Calculations on CePdGa6 [P4/mmm] with HSE06 yield a density of states within about 0.4 eV of the Fermi energy of 0.473 states/eV per atom.
Calculations on TiSTe [P2/m] with rVV10 yield a density of states within about 0.4 eV of the Fermi energy of 0.458 states/eV per atom.
Calculations on a substitutional vanadium impurity at the manganese site in C38-type MnAlGe (1 out of 8) with HSE06 yield a density of states within about 0.4 eV of the Fermi energy of 0.301 states/eV per atom, a spin polarization ratio near the Fermi energy of -18.30 %, a net spin magnetization integrated over the cell of 22.96 Bohr magnetons and a largest local magnetic moment (spin contribution) of 3.562 Bohr magnetons.
With HSE06, we obtain for a Nb_{W} center (next to 12 V and 2 W) in V₁₃W₃ [No. 38] (1 out of 6) a density of states within about 0.4 eV of the Fermi energy of 1.148 states/eV per atom.
Calculations on a Co_{Pd} center (4-fold site) in Y₂Pd₃ZnSi₄ [No. 115] (1 out of 12) with HISS yield a density of states within about 0.4 eV of the Fermi energy of 0.279 states/eV per atom.
Calculations on a V_{Sc}[0] center (11-fold site) in Sc₅Ge₃ [No. 69] (supercell of 32 atoms) with r2SCAN+D3(BJ)-ATM yield a density of states within about 0.4 eV of the Fermi energy of 0.842 states/eV per atom.
With AM05, we obtain for a neutral As interstitial in ScAs [P63/mmc] (32-atom cell) a density of states within about 0.4 eV of the Fermi energy of 0.242 states/eV per atom.
With LDA, we obtain for Pd substituting for Co in Fe2CoGe [F-43m] (1 in 8) a density of states within about 0.4 eV of the Fermi energy of 0.785 states/eV per atom, a spin polarization ratio near the Fermi energy of -22.05 %, a net spin magnetization integrated over the cell of 39.08 Bohr magnetons and a largest local magnetic moment (spin contribution) of 2.501 Bohr magnetons.
Calculations on an Ag_{Fe} center in L12 Fe₃Ga (1 out of 24) with PBEsol yield a density of states within about 0.4 eV of the Fermi energy of 0.656 states/eV per atom, a spin polarization ratio near the Fermi energy of -26.62 %, a net spin magnetization integrated over the cell of 52.54 Bohr magnetons and a largest local magnetic moment (spin contribution) of 2.402 Bohr magnetons.
With r2SCAN+SOC, we obtain for BaMgGa₃ [No. 119] a density of states within about 0.4 eV of the Fermi energy of 0.323 states/eV per atom.
With PBEsol, we obtain for SiGe₈C [No. 8] a density of states within about 0.4 eV of the Fermi energy of 0.095 states/eV per atom.
With HISS, we obtain for an Au_{Ir} center (next to 3 In and 6 Y) in Y₃Ir₂In₄ [No. 174] (doped with 8.33% gold) a density of states within about 0.4 eV of the Fermi energy of 0.397 states/eV per atom.
With PBEsol, we obtain for a neutral I interstitial in AgCu2I4 [P-42m] (28-atom cell) a density of states within about 0.4 eV of the Fermi energy of 0.664 states/eV per atom.
With HSE06, we obtain for Ag substituting for In in rock-salt InP [Fm-3m] (3.7% Ag) (remark: doubtful) a density of states within about 0.4 eV of the Fermi energy of 0.330 states/eV per atom.
Calculations on Ti₈C₃N₄ [No. 12] with OFR2 yield a density of states within about 0.4 eV of the Fermi energy of 0.342 states/eV per atom.
With r2SCAN+D3(BJ), we obtain for an As_{S} center (site 6 of 8) in Ta₂WVS₈ [No. 156] (1 out of 24) a density of states within about 0.4 eV of the Fermi energy of 0.385 states/eV per atom, a spin polarization ratio near the Fermi energy of -19.13 %, a net spin magnetization integrated over the cell of 7.194 Bohr magnetons and a largest local magnetic moment (spin contribution) of 1.018 Bohr magnetons.